Simulation summary

Formula, Space group, Case, Functional, Remark, Result
Cd4Zn2SeS3Te2, "C2, No. 5", (001) in-plane biaxial strain of -4.5%, MACE-MPA-0 (machine-learned potential), -, "energy relative to the unstrained cell 17.54 meV/atom; mean in-plane stress, positive in tension -2.268 GPa"
LuScAu2O6, P2/m, +4.5% biaxial strain in the (100) plane, optB88-vdW, -, "energy relative to the unstrained cell 49.93 meV/atom; mean in-plane stress, positive in tension 12.23 GPa"
Mg2PbSiSb4, "I-4, No. 82", "ε_biax = +1.6% in the (001) plane, all other strains zero", PET-MAD-S 1.6+D3(BJ) (machine-learned potential), -, "energy relative to the unstrained cell 4.667 meV/atom; mean in-plane stress, positive in tension 1.390 GPa"
AgIn3Sb2Te2, "P-4m2, No. 115", "ε_biax = +3% in the (001) plane, all other strains zero", BLYP, -, "energy relative to the unstrained cell 12.89 meV/atom; mean in-plane stress, positive in tension 1.686 GPa"
Bi2S3, R-3c, +1.6% uniaxial strain along [0001], DFT (PBEsol), -, "energy relative to the unstrained cell 0.579 meV/atom; uniaxial stress, positive in tension 0.437 GPa"
Ba2RuZnO6, Fm-3m, +1% uniaxial strain along [111], CHGNet 0.3.0 (machine-learned potential), not the ground state, "energy relative to the unstrained cell 0.516 meV/atom; uniaxial stress, positive in tension 1.279 GPa"
orthorhombic tantalum(V) nitride, -, (010) in-plane biaxial strain of +2.25%, DFT (PBEsol), -, "energy relative to the unstrained cell 16.89 meV/atom; mean in-plane stress, positive in tension 9.342 GPa"
Rb3CuI2, Immm, +1.5% biaxial strain in the (001) plane, MACE-MPA-0 (machine-learned potential), -, "energy relative to the unstrained cell 1.002 meV/atom; mean in-plane stress, positive in tension 0.211 GPa"